compound  symmetry  case  method  result  measured
tetragonal PdPtSe2  P4_2/m  -  DFT (r2SCAN)  magnetic moment 0.0 Bohr magnetons per atom  -
Er2RhSi3  P63/mmc  (11-22) surface  DFT (r2SCAN)  work function 3.8 eV  -
tetragonal Cr17FeSi36  P4/mmm  compare: mixture  DFT (LDA)  V0 (LDA) 11.36 Å3/atom; LDA-calculated formation enthalpy ΔHf at 0 K -0.458 eV atom⁻¹; highest LDA on-site magnetic moment 0.70 μ_B  -
Sc3PdCu  P4/nmm  interstitial H  DFT (r2SCAN)  ΔM_tot of the cell on adding one H atom 1.55 μ_B  -
Zr6Ge2Si9P  P-1  -  DFT (r2SCAN)  volume 17 Å3/atom  -
Ca6Mg19Al4  F-43m  interstitial H  DFT (r2SCAN)  H binding energy (one added atom) 0.69 eV; volume occupied by a single inserted H atom -8.2 Å^3; ΔM_tot of the cell on adding one H atom 0.78 μ_B  -
Zn8Ta7O24(NSO3)  Pm  -  r2SCANh  calculated bandgap 4.5 eV  -
monoclinic AlLiMg2N4Sr2  P2_1/m  -  a fit to the RPA's screening (on r2SCAN's bands)  screening parameter μ 1.31 Å⁻¹  -
hexagonal Al3Ga4Ge3N13Zn3  P6_3  -  hybrid DFT (HSE06)  calculated Eg^dir 3.33 eV; calculated electronic band gap Eg with SOC included 3.32 eV  -
tetragonal BaMgPd  P4/nmm  -  DFT (r2SCAN)  magnetic moment 0.0 Bohr magnetons per atom  -
orthorhombic K2O3Ti  Cmcm  -  r2SCAN+rVV10  formation energy from the elements -2.7 eV atom⁻¹  formation enthalpy = -1610 kJ/mol
orthorhombic Al24OsRe23Si24  Amm2  -  DFT (r2SCAN)  magnetic moment 0.0 Bohr magnetons per atom  -
monoclinic Cu2HgSSe3Sn  Cm  -  DFT (r2SCAN)  lowest antisite pair formation energy 0.17 eV  -
monoclinic Ni2O12Pd5  P2/m  -  r2SCANh  maximum magnetic moment on an individual atom 1.67 μ_B; magnetic polarization J 0.00 T; energy advantage of parallel spin alignment over the best alternative arrangement -22 meV per magnetic atom  -
orthorhombic HfLu2S5  Cmcm  -  DFT (r2SCAN)  volume 26 Å3/atom  -
orthorhombic Ge4Hf3SbTe  Cmcm  -  DFT (r2SCAN)  rigidity modulus 66 GPa; Young's modulus of elasticity 163 GPa  -